{"formula": "Ni3(BO3)2", "sg": "Pnnm", "xc": "r²SCAN", "degree of spin polarisation of a current flowing in the best direction [%]": 0.0, "largest altermagnetic splitting between spin-up and spin-down bands [eV]": 0.00, "avg. altermagnetic splitting ΔE_avg [eV]": 0.000, "E(lowest non-altermagnetic order) − E(lowest altermagnetic order) [meV per magnetic atom]": -4.5}
{"formula": "BaRu2O5F2", "sg": "C2, no. 5", "xc": "r2SCAN+rVV10", "degree of spin polarisation of a current flowing in the best direction [%]": 0.0, "largest altermagnetic splitting between spin-up and spin-down bands [eV]": 0.00, "avg. altermagnetic splitting ΔE_avg [eV]": 0.000, "E(lowest non-altermagnetic order) − E(lowest altermagnetic order) [meV per magnetic atom]": -2.9}